Computed values

rev-vdW-DF2 run on SiH2I2 adsorbed on Si-terminated PtSi(011) (axes b < a < c) precovered with 4.4 PF3 per nm², A = 1.58 nm² (remark: the layer has a lower arrangement that the search missed; the search may have missed a lower arrangement of the layer) finished: longest I-Si bond length within the adsorbate = 2.46 Å, longest Si-H bond length within the adsorbate = 1.50 Å